{"formula": "HfTi3Zn2", "sg": "P4mm", "xc": "PET-OMat-S (machine-learned potential)", "polycrystalline shear modulus in the Voigt-Reuss-Hill approximation [GPa]": 49.08, "Young's modulus E in the Hill approximation [GPa]": 127.2, "C11 [GPa]": 158.9, "C12 [GPa]": 62.32, "C13 [GPa]": 91.63, "C33 [GPa]": 126.0}
{"formula": "Sc2GaN3", "sg": "P-3m1", "xc": "PET-OMAD-S (machine-learned potential)", "polycrystalline shear modulus in the Voigt-Reuss-Hill approximation [GPa]": 104.3, "Young's modulus E in the Hill approximation [GPa]": 267.8, "C11 [GPa]": 403.0, "C12 [GPa]": 125.6, "C13 [GPa]": 100.2, "C33 [GPa]": 401.0}
{"formula": "YScCu2Te4", "sg": "P2/m", "xc": "PET-OMat-S (machine-learned potential)", "polycrystalline shear modulus in the Voigt-Reuss-Hill approximation [GPa]": 21.81, "Young's modulus E in the Hill approximation [GPa]": 55.75, "Poisson's ratio (Hill)": 0.278, "longitudinal wave speed cL in a polycrystal [km s⁻¹]": 3.493, "aggregate shear-wave velocity VS [km s⁻¹]": 1.937, "Debye temperature derived from elastic moduli [K]": 212.7}
{"formula": "K2Sb2STe2Se", "sg": "P1", "xc": "PET-OMAD-S (machine-learned potential)", "polycrystalline shear modulus in the Voigt-Reuss-Hill approximation [GPa]": 5.91, "Young's modulus E in the Hill approximation [GPa]": 15.38, "Poisson's ratio (Hill)": 0.301, "longitudinal wave speed cL in a polycrystal [km s⁻¹]": 2.233, "aggregate shear-wave velocity VS [km s⁻¹]": 1.192, "Debye temperature derived from elastic moduli [K]": 122.0}
{"formula": "Cs3At2IBr3Cl3", "sg": "Cm", "xc": "PET-MAD-S 1.6+D3(BJ) (machine-learned potential)", "polycrystalline shear modulus in the Voigt-Reuss-Hill approximation [GPa]": 6.38, "Young's modulus E in the Hill approximation [GPa]": 16.09, "Poisson's ratio (Hill)": 0.261, "longitudinal wave speed cL in a polycrystal [km s⁻¹]": 2.056, "aggregate shear-wave velocity VS [km s⁻¹]": 1.169, "Debye temperature derived from elastic moduli [K]": 114.8}
{"formula": "InAl5As3Bi3", "sg": "P3m1", "xc": "GGA-PBEsol", "polycrystalline shear modulus in the Voigt-Reuss-Hill approximation [GPa]": 25.96, "Young's modulus E in the Hill approximation [GPa]": 66.78, "C11 [GPa]": 90.04, "C12 [GPa]": 36.30, "C13 [GPa]": 28.48, "C33 [GPa]": 101.7}
{"formula": "ordered KTa0.5Nb0.5O3", "sg": "R3m", "xc": "PET-OMAD-S (machine-learned potential)", "polycrystalline shear modulus in the Voigt-Reuss-Hill approximation [GPa]": 54.27, "Young's modulus E in the Hill approximation [GPa]": 144.2, "C11 [GPa]": 247.8, "C12 [GPa]": 103.5, "C13 [GPa]": 78.09, "C33 [GPa]": 247.5}
{"formula": "B7P4Sb3", "sg": "R3m", "xc": "GGA-PBEsol", "polycrystalline shear modulus in the Voigt-Reuss-Hill approximation [GPa]": 108.2, "Young's modulus E in the Hill approximation [GPa]": 255.4, "C11 [GPa]": 279.4, "C12 [GPa]": 65.45, "C13 [GPa]": 44.20, "C33 [GPa]": 330.5}